Simulation summary

When a (210)-oriented cubic TlPaO$_3$ surface in Pm-3m is calculated with r²SCAN+rVV10, the surface energy is 1.16 J/m2.

We ran r2SCAN on a (110)-oriented cubic ZnWO$_4$ surface in F-43m and found that its surface energy is 0.36 J/m2.

We ran r²SCAN+rVV10 on a (10-1)-oriented triclinic MoZn$_4$In$_7$Sn$_4$Sb$_{15}$Br surface in P1 and found that its surface energy is 0.58 J/m2.

When a (011)-oriented orthorhombic Tl$_3$VO$_4$ surface in Imm2 is calculated with r²SCAN+rVV10, the surface energy is 0.38 J/m2.